We ran r2SCAN on Mn3AgAu intermetallic (space group I4mm) and found that its spin polarisation of the current, negative for the minority spin is 0.0 %, its lowest plasma frequency of any direction is 1.67 eV, its highest plasma frequency of any direction is 4.93 eV, its resistivity times mean free path is 17.2 10⁻¹⁶ Ω m², its resistivity times mean free path, along the best axis is 12.4 10⁻¹⁶ Ω m² and its resistivity times mean free path, along the worst axis is 75.6 10⁻¹⁶ Ω m².
We ran r2SCAN+rVV10 on the thallium strontium iodide Tl2SrI4 (space group I4/mmm) (remark: without LO-TO splitting) and found that its highest zone-center phonon is 94 cm⁻¹.
We ran r2SCAN on the mercury vanadium oxide Hg3V2O8 (space group P2_1/c) and found that its density is 6.14 g/cm³, its energy above competing phases is -2 meV/atom and its cohesive energy is 4.13 eV/atom.
When the barium titanium tin oxide Ba4Ti3SnO12 (space group R3m) is calculated with at 0 K, r2SCAN+rVV10, the largest clamped Pockels coefficient r is 15.79 pm/V, the clamped n³r in the best direction is 169.2 pm/V and the largest clamped n³r over the permittivity along the field is 6.63 pm/V.
When Lu4AgC2I (space group P-6m2) is calculated with r2SCAN+rVV10, the magnetic moment is 0.12 μB per atom.
When the copper indium tin selenide CuInSnSe4 (space group I-4) is calculated with r2SCAN+rVV10, the volume is 26.3 Å³ per atom.
When LiMg2InS4 (space group P2/m) is calculated with r2SCAN, the density is 3.43 g/cm³, the energy above competing phases is 67 meV/atom and the cohesive energy is 3.74 eV/atom.
We ran r2SCAN+rVV10 on TlSrBiCl6 (space group Imm2) and found that its density is 4.63 g/cm³ and its cohesive energy is 3.38 eV/atom.